compound; symmetry; theory; remark; magnetization M [μB per atom]
Cs2PbSn; C2; r2SCAN+rVV10; -; 0.0
Hg2AlCl4; P-1; r2SCAN+D4; -; 0.0
AlHo2Ni2; Immm; r²SCAN; 4f moments left out; 0.0
NaLi5B2N4; P2/c; r²SCAN; -; 0.0
Ba4Cu2S3; P-3m1; r²SCAN; -; 0.0
Ba2CuI2O2; P21/m; r2SCAN+rVV10; -; 0.0
MnMoO6Sr2; I4/m; r²SCAN; -; 0.0
CsF3Tl; C2/m; r2SCAN+rVV10; -; 0.0